| Formula | Space group | System | Theory | Remark | Result |
|---|---|---|---|---|---|
| Al2Ga3As2Sb3 | #119 | - | HSE06 hybrid DFT | - | a-axis lattice constant 4.219 angstrom; cell parameter along the c axis 29.74 angstrom; ρ 4.881 g/cc; avg. NN distance rNN 2.556 angstrom; minimum interatomic distance 2.505 angstrom |
| Ni2IrHfGe2 | #99 | - | optPBE-vdW | - | volume 14.7 Å³ per atom |
| Pd2Se3 | R-3c | - | HSE06 hybrid DFT | - | D(E) averaged from about 0.4 eV below to about 0.4 eV above EF 0.389 states/eV per atom |
| lonsdaleite Si | - | Ag at a substitutional site (AgSi), site fraction 1/48 | MS-B86bl | doubtful: the moment doesn't fit the electron count, so bands are partly filled on this k-mesh | net spin magnetic moment per cell 1.5 μB; highest spin moment of any atom 0.157 μB |
| ordered Ge0.75Si0.25 | #160 | As-on-Ge substitution (AsGe) (site 4 of 12), site fraction 1/36 | r2SCAN meta-GGA | - | ΔE_sub 0.74 eV |
| Mo3N2 | R-3c | - | r2SCAN+SOC | doubtful: it includes the strain energy of another functional's geometry | formation energy per atom -0.34 eV atom⁻¹ |
| HgK2SeTe | #11 | - | DFT-LDA | - | calculated max. energy gap near EF 0.603 eV; calculated energy of the lowest unoccupied state relative to the highest occupied state 0.603 eV |
| GeSiC3 | #8 | B-on-C substitution (BC) (site 6 of 6), site fraction 1/18 | HSE06 hybrid DFT | - | ΔE_sub -2.53 eV |
| Ga3ZnCo4 (110) surface | #123 | slab thickness = 6.0 Å | DFT (PBEsol) | - | WF 4.91 eV |
| Cu7SrO12 | #204 | - | PBEsol+DMFT | - | largest persistent d-electron local moment in the paramagnet 0.135 μB; largest unscreened (instantaneous) d-shell local moment 0.981 μB |
| KTaO3 | Pm-3m | As substituting for Ta, 12.5% As | DFT (PBEsol) | - | median optical transition energy 6.003 eV |
| Ti2In | Cmcm | Ga substituting for In, 1 in 12 | DFT-LDA | - | D(E) averaged from about 0.4 eV below to about 0.4 eV above EF 1.152 states/eV per atom |
| BiYIr4O12 | #12 | - | HSE06 hybrid DFT | doubtful: the cell isn't fully relaxed | calculated band gap Eg 0.00 eV |
| Pt5Mn | #65 | - | HSE06 hybrid DFT | - | D(E) averaged from about 0.2 eV below to about 0.2 eV above EF 0.480 states/eV per atom; spin polarisation in the vicinity of the Fermi level 24.16 %; highest spin moment of any atom 4.310 μB |
| WNbS3Se | #6 | 2D sheet, 1 monolayer | rVV10 | - | cleavage energy 0.49 J/m2 |
| KCsTe | #129 | - | PET-OMat-S (machine-learned potential) | - | C44 4.90 GPa; Hill-averaged Poisson ratio 0.301; vL (polycrystal) 2.339 km s⁻¹; polycrystalline shear wave velocity 1.247 km s⁻¹; Debye temperature ΘD from the average sound velocity 113.4 K |